Within PBEsol ΔSCF on r2SCAN+rVV10 geometries, a surface Zr atom (bonded to 6 O, and to Se of the adsorbate; 0.8 Å below the adsorbate-free surface's top heavy atom; one of 2 alike) beside reacted H2Se (split into HSe (on Zr) and H (on O)) on pristine monoclinic ZrO₂(-111) (coverage 0.75 per nm²) (remark: its lab check passed, but had no case like this; its calibration, in a metal, may not carry over; other products may be lower; less sure for a transition metal in a compound) is found to have a core-level Zr 3d5/2 binding energy (from the vacuum level of the adsorbate-free surface, calibrated to one measured line) of 186.20 eV.